DFT results

With HSE06 on r²SCAN geometries, we obtain for an O atom (bonded to 1 In, 1 Ga and 1 Zn at 1.85 to 2.10 Å) in InGaZnO4 (amorphous) (melt-quench model no. 2, without defects) (remark: such values missed their lab check; a learned potential made the glass) a quadrupole coupling C_Q of ¹⁷O of 5.07 MHz.
With DFT (r2SCAN), we obtain for an O atom (bonded to 1 Ga and 3 Zn; 2.87 Å from the defect) at an O vacancy holding one H (charge +1; as H on metal; the missing O was bonded to 2 Ga and 1 Zn; nearest metals Zn at 1.9 Å, Ga at 1.9 Å, Ga at 1.9 Å, Ga at 3.2 Å and Ga at 3.4 Å) in a-InGaZnO (In:Ga:Zn = 1:1:4) (remark: such values missed their lab check; a learned potential made the glass) a quadrupole coupling C_Q of ¹⁷O of -3.01 MHz and a field-gradient asymmetry η of 0.14.
Calculations on an O atom (bonded to 3 In and 1 Zn; 3.94 Å from the defect) at an O vacancy (charge +2; the missing O was bonded to 2 In and 2 Zn; nearest metals Zn at 2.3 Å, In at 2.5 Å, In at 2.7 Å, Zn at 3.1 Å and Zn at 3.2 Å) in amorphous InZnO_x (In/Zn = 1/1) with DFT (r2SCAN) (remark: such values missed their lab check; a learned potential made the glass) yield a quadrupole coupling C_Q of ¹⁷O of 3.01 MHz and a field-gradient asymmetry η of 0.89.
Calculations on an O atom (bonded to 3 In and 1 Zn; 3.32 Å from the defect) at an O vacancy holding one H (charge +1; as H on metal; the missing O was bonded to 1 Ga and 2 Zn; nearest metals Ga at 1.9 Å, Zn at 2.0 Å, Zn at 2.8 Å, Zn at 3.0 Å and Zn at 3.3 Å) in a-InGaZnO (In:Ga:Zn = 2:1:1) with DFT (r2SCAN) (remark: such values missed their lab check; a learned potential made the glass) yield a quadrupole coupling C_Q of ¹⁷O of 4.27 MHz and a field-gradient asymmetry η of 0.10.